| formula | space group | case | method | remark | magnetic moment [μB per atom] |
|---|---|---|---|---|---|
| UCuSb2 (101) | P4/nmm | 3.9 Å thin film | BEEF-vdW | - | 0.71 |
| CoSb2O6 | P-31m | - | r2SCAN meta-GGA | not the ground state | 0.33 |
| BaLaNiRuO6 | I-4 | - | r2SCAN+rVV10 | - | 0.50 |
| Mn4Ni5PdCu2 | I4mm | - | r2SCAN meta-GGA | - | 1.58 |
| TiCr3CuTe8 | R3m | - | DFT (PBEsol) | - | 0.61 |
| chromium antimony trisulfide (001) | Pnma | 18.8 Å thin film | mBEEF | - | 0.60 |
| CaCoTeO5 | C2/c | (010) surface, 9.2 Å film | HSE06 hybrid DFT | - | 0.38 |
| Sr3HfFe2O9 | P-3m1 | - | DFT-LDA | - | 0.44 |
| CoFe | - | (110)-oriented slab, film thickness ~8 Å | DFT (PBEsol) | - | 2.21 |
| IrCo | - | (010)-oriented slab, ~8 Å slab cut parallel to {0001} of the hexagonal parent structure, with Pt occupying the outermost Co sites | BEEF-vdW | - | 0.45 |
| U4ReOsAl6 (10-10) | P-3m1 | 13.6 Å thin film | DFT (PBEsol) | doubtful: the cells may differ in a second way, such as a distortion that only some of them made, so their differences needn't come from the stated change | 0.20 |
| MnCoCdSi (110) | P4mm | 3.9 Å thin film | DFT (PBEsol) | - | 0.95 |
| RhCo4 | I4/mmm | - | r2SCAN meta-GGA | - | 1.69 |
| Ti2ZrMoSe3S5 | Cm | - | rVV10 | - | 0.15 |
| LaCrF6 (001) | Fm-3m | 4.2 Å thin film | PBEsol+U | - | 0.38 |
| CrIr3 (0001) | P63/mmc | 4.3 Å thin film | vdW-DF-C09 | - | 0.47 |
| Ti2Ag3 (110) | P4/nmm | 4.7 Å thin film | DFT (PBEsol) | - | 0.13 |
| V3PO7 | R3m | (11-20) surface, 4.0 Å film | HISS | - | 0.55 |
| MgTbNi | Cmcm | - | HSE06 hybrid DFT | - | 2.13 |
| Mn2AlGaGe2 | Imma | - | PBEsol+SOC | - | 0.70 |
| VSiSb (100) | P4/nmm | 7.0 Å thin film | HSE06 hybrid DFT | - | 0.34 |
| Mn2Fe2Pd3Ni | F222 | - | DFT (PBEsol) | - | 1.86 |
| CoZnSn (010) | Ama2 | 8.1 Å thin film | DFT (PBEsol) | - | 0.17 |
| Ca2FeN2 | C2/m | - | HSE06 hybrid DFT | not the ground state | 0.60 |
| Co3NiCu10 | C2 | - | DFT (PBEsol) | - | 0.33 |
| Ca2MnI6 | P-31m | sheet, 2 layers | HSEsol | - | 0.56 |
| La6IrRhO14 | C2/m | - | PBEsol+SOC | doubtful | 0.00 |
| KOsOCl4 | C2/m | - | r2SCAN+D3(BJ) | doubtful | 0.14 |
| Pr2Ni2ON3 | Fmmm | - | HSE06 hybrid DFT | - | 0.38 |
| UPb2 | Cmmm | - | HLE17 | - | 1.17 |
| Ba2Ag2CoO2Se2 (100) | I4/mmm | 6.0 Å thin film | DFT-LDA | - | 0.24 |
| Co2Pd3Ni4 | C2/m | - | HSE12 | - | 0.95 |